First-principles data

[DFT-PBE] Cu5 Pt1 (P-3m1) (remark: doubtful: it includes the strain energy of another functional's geometry): E_form = -0.01 eV/atom
[DFT-PBEsol] PdAuSn8 (C222) (remark: doubtful: it includes the strain energy of another functional's geometry): E_form = -0.17 eV/atom
[DFT-PBEsol] In2Sb6Se6Te5S, sheet: E_form = -0.19 eV/atom
[DFT (LDA)] Ag3Au (P-3m1): E_form = -0.02 eV/atom
[DFT-PBE] L10 NiZn (P4/mmm): E_form = -0.25 eV/atom
[DFT-PBE] Au2 O4 Sr1 (I4_1/a) (remark: doubtful): E_form = -1.13 eV/atom
[DFT-PBE] Al1 Cd3 Ga1 O8 Sn1 (Cm): E_form = -1.61 eV/atom
[DFT-r2SCAN] Al1 B4 In1 N3 P3 (Cm) (remark: doubtful: it includes the strain energy of another functional's geometry): E_form = -0.28 eV/atom
[rev-vdW-DF2] tungsten disulfide (WS2) (P6_3/mmc) (remark: doubtful: it includes the strain energy of another functional's geometry): E_form = -0.99 eV/atom [measured: formation enthalpy = -62 kcal/mol, or -0.896 eV/atom (298 K)]
[LAK] Nb3 Sb1 (Pm-3n): E_form = -0.35 eV/atom
[DFT-PBEsol] Cl2 Cs1 I1 Sn1 (P4/mmm): E_form = -1.34 eV/atom
[revPBE] cadmium metasilicate (CdSiO3) (Cm) (remark: doubtful: it relaxed to a cell whose proportions differ from the given one's by over 8%): E_form = -1.63 eV/atom [measured: CdSiO3 (phase not stated): formation enthalpy = -283.9 kcal/mol (298 K)]
[r²SCAN+D3(BJ)-ATM] In2 S1 Te1 (P3m1): E_form = -0.56 eV/atom
[PET-OMat-S+D3(BJ) (machine-learned potential)] Cd1 Hg2 S3 (Cmc2_1): E_form = -0.35 eV/atom
[BLYP] Ge1 P2 Si1 (Cm) (remark: doubtful: it includes the strain energy of another functional's geometry): E_form = 0.20 eV/atom
[DFT (LDA)] PtPdSe4 (P21/c) (remark: doubtful: it includes the strain energy of another functional's geometry): E_form = -0.25 eV/atom